DFT results

formula; space group; case; method; remark; γ_surf [J m⁻²]
(001)-oriented CuAl₄ surface; Immm, no. 71; 7.0-Å-thick slab; r2SCAN; doubtful: it includes the strain energy of another functional's geometry; 0.98